Computed values

crystal; symmetry; case; functional; remark; result
Pb3Si3C8; No. 160; -; DFT-HSE06; -; calculated band gap 0.00 eV
In3BN2As2; Pmm2; -; LAK; -; calculated band gap 0.00 eV
PbCoRuO6; No. 149; -; PBEsol+DMFT; -; "long-time d-shell moment in the paramagnet (maximum over sites) 1.197 Bohr magnetons; largest instantaneous d-electron local moment 1.999 Bohr magnetons"
ZrW2TaC4; C2/m; -; DFT-r2SCAN; -; E_f -0.39 eV atom⁻¹
SnMg4SiO8; No. 156; -; DFT-PBEsol; -; median photon energy hν for optical transitions 9.877 eV
Pd2ZrBaSb2; No. 164; -; MS-PBEl; -; electronic density of states near the Fermi level (within about 0.2 eV) 0.492 states/eV per atom
Lu5Se4O; No. 139; -; SOGGA11; -; E_f -1.75 eV atom⁻¹
SnCd4Se2Te3; No. 160; -; PET-OMAD-S (machine-learned potential); -; E_f -0.34 eV atom⁻¹
Al2RuCo3; No. 8; same cell size and shape as Co3NiAl2; HISS; doubtful: the cell isn't fully relaxed; "electronic density of states near the Fermi level (within about 0.2 eV) 0.129 states/eV per atom; spin polarisation in the vicinity of the Fermi level 99.90 %; maximum site-projected spin moment 1.758 Bohr magnetons"
C10H18; No. 14; at a pressure of 1 GPa; rVV10; doubtful: two programs disagree under rVV10; conduction-band effective mass 1.92 m₀
PdPt2Ta; No. 59; -; r²SCAN+rVV10; -; electronic density of states near the Fermi level (within about 0.2 eV) 0.405 states/eV per atom
Ga4InP2As3; No. 44; -1.5% (001) biaxial strain; DFT (LDA); -; calculated band gap 0.53 eV
SnGeSSe; No. 6; -; DFT-HSE06; -; calculated band gap 0.72 eV
PdTiGe; No. 62; -; vdW-DF3-opt1; -; electronic density of states near the Fermi level (within about 0.4 eV) 0.489 states/eV per atom
Sn2Ag2SiGeSe8; No. 5; -; DFT-HSE06; -; calculated band gap 0.00 eV
Ca2AgPt3; R-3m; -; DFT-PBEsol; -; average volume per atom 18.8 Å³ per atom